Simulation summary

We ran r²SCAN+rVV10 on C₁₆H₄N₂S₂F₆ (space group P-1) and found that its quadrupole coupling size (S) is 27.5 MHz and its highest NQR line (S) is 14.9 MHz.

We ran r2SCAN meta-GGA on InCa₆O₈ (space group Fm-3m) and found that its unscreened plasma energy of free electrons is 0.79 eV, its lowest plasmon is 0.67 eV, its width of clear window above plasmon is 0.00 eV, its sunlight absorbed by an opaque piece is 90 %, its daylight through a 10 nm film is 85 % and its mean interband ε2 from 800 to 2500 nm is 1.1.

We ran r2SCAN meta-GGA on BaNiZn (space group Pnma) and found that its nearest neighbours (Ni–Zn) is 2.37 Å and its nearest neighbours (Ba–Ni) is 2.91 Å.

When Y6Pt2Te3S (space group C2/m) is calculated with HSE06 hybrid DFT, the theoretical band gap with spin-orbit coupling is 0.00 eV.

When Zr₈O₃N₂ (space group C2/m) is calculated with r2SCAN meta-GGA, the states at the Fermi level is 0.30 per eV per atom.

We ran r2SCAN meta-GGA on Al₂Ni₄Sr₃ (space group C2/m) and found that its shear modulus is 23.3 GPa, its Young's modulus is 59.9 GPa, its Poisson ratio is 0.29, its density is 4.75 g/cm³, its hydrostatic bulk modulus is 45.3 GPa and its universal anisotropy index is 0.82.

We ran r2SCAN meta-GGA on Co₅FeSc₆ (space group Immm) and found that its elastic constant (C44) is 58.2 GPa, its elastic constant (C55) is 69.3 GPa and its elastic constant (C66) is 57.3 GPa.

When Cs6UO6 (space group R-3) is calculated with r²SCAN shifted to the HSE06 gap+SOC, the refractive index at long wavelengths is 1.86, the electronic permittivity is 3.46, the refractive index at 589 nm is 1.90, the birefringence at long wavelengths is 0.015, the birefringence at 589 nm is 0.019 and the Abbe number is 30.

When Ni₂Sb (space group P4/nmm) is calculated with r2SCAN meta-GGA, the net moment is 0.00 μB/atom.

When Ta6Mn5Co (space group Immm) is calculated with r2SCAN meta-GGA, the net moment is 0.14 μB/atom.

When V₂ScO₆ (space group Cm) is calculated with r²SCAN+U, the gap slope with pressure is -2.8 meV/GPa, the theoretical gap slope with log volume is 0.09 eV, the theoretical least direct gap slope with log volume is 0.17 eV, the log moment slope with log volume is 0.07 and the hydrostatic bulk modulus is 32.0 GPa.

We ran r²SCAN+rVV10 on PaLaSr₂P₄ (space group P2/m) and found that its nearest neighbours (Pa–P) is 2.76 Å, its nearest neighbours (La–P) is 2.97 Å and its nearest neighbours (Sr–P) is 3.04 Å.

We ran r²SCAN+rVV10 on CeRbTeSe (space group R3m) and found that its field gradient Vzz (Se) is -0.21 ×10²¹ V/m² and its field gradient's asymmetry (Se) is 0.07.

We ran r2SCAN meta-GGA on Ca2LaNi4Al2 (space group C2/m) and found that its mean Bader charge (Ca) is 1.29 e, its mean Bader charge (La) is 1.37 e, its mean Bader charge (Ni) is -1.49 e and its mean Bader charge (Al) is 1.02 e.

When potassium dichloroargentate (KAgCl₂) (space group Cmcm) is calculated with r²SCAN+rVV10 shifted to the HSE06 gap, the refractive index at long wavelengths is 1.74, the electronic permittivity is 3.03, the refractive index at 589 nm is 1.77, the birefringence at long wavelengths is 0.045, the birefringence at 589 nm is 0.046 and the Abbe number is 30.

When InY₂SrO (space group P4/mmm) is calculated with r2SCAN meta-GGA, the quadrupole coupling size (O) is 1.03 MHz and the highest NQR line (O) is 0.308 MHz.

We ran r2SCAN meta-GGA on In₃ZnZr₂ (space group Cmmm) and found that its mean Bader charge (Zr) is 1.09 e, its mean Bader charge (Zn) is -0.41 e and its mean Bader charge (In) is -0.59 e.

When Ni₅Si₂P₃ (space group Pbca) is calculated with r2SCAN meta-GGA, the mean Bader charge (Ni) is -0.05 e, the mean Bader charge (Si) is 0.59 e and the mean Bader charge (P) is -0.31 e.

We ran r²SCAN+SOC on HfCa₆O₈ (space group Fm-3m) and found that its conduction spin splitting coefficient α is 0.00 eV Å.

We ran r²SCAN+U on PuInK₂Br₆ (space group P2₁/c) and found that its theoretical least direct gap is 1.60 eV and its theoretical band gap with spin-orbit coupling is 1.65 eV.

We ran r2SCAN meta-GGA on ZnCo₃Mn (space group Cmcm) and found that its quadrupole coupling size (Zn) is 0.598 MHz and its highest NQR line (Zn) is 0.179 MHz.

When NbTaK₂O₆ (space group P4mm) is calculated with r2SCAN meta-GGA, the energy above hull is 2 meV/atom, the cohesive energy is 6.16 eV/atom, the density is 5.80 g/cm³ and the formation energy with spin-orbit coupling is -2.849 eV/atom.

When Ni₃TiHf₂ (space group Pmmn) is calculated with r2SCAN meta-GGA, the nearest neighbours (Ti–Ni) is 2.44 Å and the nearest neighbours (Hf–Ni) is 2.64 Å.

When Pt₁₄NiNb (space group P4/mmm) is calculated with r2SCAN meta-GGA, the electrons per atom (filled shells, Nb 4d) is 4.0, the band centre from the Fermi level (filled shells, Nb 4d) is -3.89 eV, the electrons per atom (filled shells, Ni 3d) is 8.7, the band centre from the Fermi level (filled shells, Ni 3d) is -2.08 eV, the electrons per atom (filled shells, Pt 5d) is 8.9 and the band centre from the Fermi level (filled shells, Pt 5d) is -3.49 eV.